Crystal  System  Method  Remark  Result
dissociation of adsorbed SiH₂Cl₂ into adsorbed SiHCl₂ and H on the Cl-covered, Si-terminated CoSi₂(111) surface (9.0 Cl nm⁻²)  surface cell area 1.12 nm²  harmonic transition-state theory on RPBE//rev-vdW-DF2  the surface itself rearranges; the layer rearranges into a higher form than its reference, and a lower one may exist; may include a further rebuilding of the surface; a lower path may have been missed; the reactant is unbound in this method, so this means little  log10(kf/s⁻¹) at 200 °C -23.3; log10(kf/s⁻¹) at 300 °C -17.2; log10(kf/s⁻¹) at 400 °C -12.9
elementary step NH₃* → NH₂* + H* on Ir(111) precovered with 1.2 cyclopentadienyl groups per nm²  surface cell area 1.61 nm²  harmonic transition-state theory on rev-vdW-DF2  this method missed its lab check on clean surfaces' barriers  log10(kf/s⁻¹) at 200 °C 1.5; log10(kf/s⁻¹) at 300 °C 3.4; log10(kf/s⁻¹) at 400 °C 4.8; log10(k_rev/s⁻¹) at 300 °C, per site at unit coverages 5.4
the reaction RhCp(CO)2* → RhCp(CO)* + CO* on Rh(211)  -  harmonic transition-state theory on r2SCAN+rVV10//rev-vdW-DF2  the same calculation in rev-vdW-DF2 missed its lab check on barriers; a bond is so stretched that an adsorbate may be little more than its pieces; the path may not begin at the reactant's pose; it probably has a faster way to split; the slab's lower magnetic state isn't used  log10(kf/s⁻¹) at 200 °C 11.1; log10(kf/s⁻¹) at 300 °C 11.4; log10(kf/s⁻¹) at 400 °C 11.7
the reaction AlH(CH3)I* → AlH(CH3)* + I* on Al/Cu-terminated η2-CuAl(001) (axes b < c < a)  -  harmonic transition-state theory on optB88-vdW//rev-vdW-DF2  the same calculation in rev-vdW-DF2 missed its lab check on barriers  log10(kf/s⁻¹) at 200 °C 11.1; log10(kf/s⁻¹) at 300 °C 11.4; log10(kf/s⁻¹) at 400 °C 11.7; log10(k_rev/s⁻¹) at 300 °C, per site at unit coverages 9.9; log10 of the fraction of gas-phase collisions with the surface that lead to reaction at 300 °C 0.0
HCHO* → HCO* + H* on Ru(0001) precovered with 2.0 CH₂CHCHCH₂/nm²  surface cell area 1.02 nm²  harmonic transition-state theory on RPBE//rev-vdW-DF2  -  log10(kf/s⁻¹) at 200 °C 11.7; log10(kf/s⁻¹) at 300 °C 12.0; log10(kf/s⁻¹) at 400 °C 12.2
reaction Mo(CH2CHCH2)Cp(CO)2* → Mo(CH2CHCH2)Cp(CO)* + CO* on Mo(321) precovered with 10.8 H per nm²  surface cell area 1.67 nm²  harmonic transition-state theory on rev-vdW-DF2  this method missed its lab check on clean surfaces' barriers; an adsorbate's ring lies on the surface, and has nearly left its metal; the saddle has no imaginary mode on a rigid slab; may be too fast, as any rise to the separated fragments isn't counted  log10(kf/s⁻¹) at 200 °C 9.2; log10(kf/s⁻¹) at 300 °C 10.0; log10(kf/s⁻¹) at 400 °C 10.6
reaction Ti(CH3)Cl3* + Si* → Ti(CH3)Cl2* + SiCl* on Si/Ti-terminated C54-TiSi2(131) (axes a < b < c)  -  harmonic transition-state theory on r2SCAN+rVV10//rev-vdW-DF2  the same calculation in rev-vdW-DF2 missed its lab check on barriers; the barrier may be too low, as DFT didn't follow the whole path  log10 of the forward rate coefficient in s⁻¹ per surface site at 200 °C, for unit coverages of the reactants 3.0; log10 of the forward rate coefficient in s⁻¹ per surface site at 300 °C, for unit coverages of the reactants 4.9; log10 of the forward rate coefficient in s⁻¹ per surface site at 400 °C, for unit coverages of the reactants 6.2; log10(k_rev/s⁻¹) at 300 °C, per site at unit coverages 3.1
the reaction CHNH2* → CHNH* + H* on Al/Ru-terminated RuAl(110)  -  harmonic transition-state theory on r2SCAN+rVV10//rev-vdW-DF2  the same calculation in rev-vdW-DF2 missed its lab check on barriers; the slab's lower magnetic state isn't used  log10(kf/s⁻¹) at 200 °C 4.9; log10(kf/s⁻¹) at 300 °C 6.4; log10(kf/s⁻¹) at 400 °C 7.4; log10(k_rev/s⁻¹) at 300 °C, per site at unit coverages -1.8